Crystal & System & Theory & Remark & ¹¹⁵In nuclear quadrupole coupling constant (C_Q) [MHz] & Asymmetry parameter of the nuclear quadrupole interaction \\
\hline
amorphous InGaZnO4 & In atom (bonded to 5 O; 3.61 Å from the defect) at interstitial H (charge +1; as a hydroxyl; nearest metals Zn at 2.2 Å, In at 2.6 Å, Ga at 2.7 Å, In at 2.8 Å and Ga at 2.9 Å) & r²SCAN & such values missed their lab check, which had only other elements; a learned potential made the glass & -159 & 0.82 \\